{"compound": "C8H8Cl4N4Zn", "space_group": "Cmcm, No. 63", "method": "r²SCAN+rVV10", "energy above the convex hull [meV atom⁻¹]": 122, "cohesive energy (E_coh) [eV per atom]": 4.65, "density ρ [g cm⁻³]": 2.06}
{"compound": "Hf3Au2Ga4", "space_group": "C2/m, No. 12", "method": "r2SCAN", "interband part of Im ε(ω) at a photon energy of 0.5 eV": 43, "interband part of Im ε(ω) at a photon energy of 0.75 eV": 30, "interband part of Im ε(ω) at a photon energy of 1 eV": 29, "interband part of Im ε(ω) at a photon energy of 1.25 eV": 26, "interband part of Im ε(ω) at a photon energy of 1.5 eV": 27, "interband part of Im ε(ω) at a photon energy of 2 eV": 21}
{"compound": "K2TlNpBr6", "space_group": "P21/c, No. 14", "method": "r²SCAN+rVV10", "mean atomic volume [Å³/atom]": 35.7}
{"compound": "Mg2PdAg", "space_group": "P4/mmm", "method": "r2SCAN", "asymmetry parameter η of the Ag EFG tensor": 0.00}
{"compound": "AcUZrO6", "space_group": "P-31c", "method": "r²SCAN+U", "mean atomic volume [Å³/atom]": 16.3}
{"compound": "ScMn2B2", "space_group": "I4/mmm, No. 139", "method": "r2SCAN", "Sc 3d projected DOS at the Fermi level (states/eV per Sc atom)": 0.28, "Mn 3d projected DOS at the Fermi level (states/eV per Mn atom)": 0.59, "B 2p projected DOS at the Fermi level (states/eV per B atom)": 0.17}
{"compound": "La3Mn4AmO12", "space_group": "Pm", "method": "HSE06", "calculated energy band gap [eV]": 0.23}
{"compound": "Sr5Ga2P6", "space_group": "Pbam, No. 55", "method": "r²SCAN+rVV10", "valence-band separation E_v1 − E_v2 [eV]": 0.00}
{"compound": "lead orthosilicate", "space_group": "C2/c, No. 15", "method": "r2SCAN", "average Bader charge of Pb [e]": 1.35, "average Bader charge of Si [e]": 3.32, "average Bader charge of O [e]": -1.50}
{"compound": "Ba5Mg4Ag4", "space_group": "I4/m, No. 87", "method": "r2SCAN", "mean atomic volume [Å³/atom]": 32.7}
{"compound": "ZrZnIn2", "space_group": "P4/mmm, No. 123", "method": "r2SCAN", "L*": 80, "CIELAB a* (+ red, − green)": 0.00, "CIELAB b*": -3, "chroma C*": 3}
{"compound": "lithium tetrachloroaurate", "space_group": "C2/c, No. 15", "method": "r2SCAN", "m_e* [m0]": 3.20}